With PBEsol on r2SCAN geometries, we obtain for the Cr_Ti defect in tetragonal Ti2N (titanium nitride) (P42/mnm) a μ(Cr) of 0 μB.